SiOCH, modeled as methylated amorphous SiO₂ with 2.8 Si-CH₃ and 1.4 OH per nm², reaction O-H* + SnCl4 → O-SnCl3* + HCl, A = 1.45 nm² per cell / ωB97M-V//r²SCAN+rVV10 (remark: r2SCAN+rVV10 missed its lab check on barriers; one patch of a glass that a learned potential made; the slab may have a lower form) / activation barrier relative to the adsorbed state: 0.96 eV / energy of the transition state with respect to the separated reactants: 0.35 eV